First-principles data

* rhombohedral Ni3S2: r²SCAN optical reflectivity R at 450 nm 54 %, optical reflectivity R at 550 nm 59 %, optical reflectivity R at 633 nm 63 %, optical reflectivity R at 650 nm 65 %